[r2SCAN+rVV10] SOCl2 on α-quartz SiO2(0001) with 9.7 geminal silanols per nm², molecular adsorption, coverage 0.70 nm⁻² (remark: this method missed its lab check): adsorption energy (negative if bound) = -0.39 eV
[HSE06-D3//r2SCAN+rVV10] Si(OEt)4 adsorbed on amorphous Al2O3 with 7.2 OH per nm², coverage 0.45 per nm², intact (remark: not checked against measurements; one small patch, and a learned potential made the glass; the surface is metastable, as it has a lower form): adsorption energy (negative if bound) = -1.56 eV
[RPBE-D3//r2SCAN+rVV10] BF3 on the (001) face of fluorinated monoclinic HfO2 with 7.6 bridging F/nm², molecular adsorption, coverage 0.95 nm⁻² (remark: not checked against measurements; one of several forms of this termination; the surface is metastable, as it has a lower form): adsorption energy (negative if bound) = -0.69 eV
[r2SCAN+rVV10] MeCHO adsorbed on Si(100)-(2×1), with one H on each dimer atom, coverage 0.85 per nm², intact (remark: not checked against measurements; at best metastable, as a reacted form is lower in r2SCAN+rVV10): adsorption energy (negative if bound) = -0.31 eV
[r2SCAN+rVV10//rev-vdW-DF2] CH3C(CH2)CH3_ads on ruthenium (10-11) (remark: the same calculation in rev-vdW-DF2 missed its lab check): adsorption energy (negative if bound) = -1.88 eV, formation energy (against CH4(g) and H2(g)) = 1.82 eV
[RPBE//rev-vdW-DF2] Si(CH3)3(OC(CH3)(CHC(CH3)(O))) on Mo(110) (remark: the same calculation in rev-vdW-DF2 missed its lab check): adsorption energy (negative if bound) = -0.72 eV, formation energy (against CH4(g), H2O(g), SiH4(g) and H2(g)) = 6.35 eV
[RPBE-D3//r2SCAN+rVV10] SiH2I2 on a Ge(100)-(2×1) slab whose dimer atoms each carry one H, molecular adsorption, coverage 0.78 nm⁻² (remark: not checked against measurements): adsorption energy (negative if bound) = -0.44 eV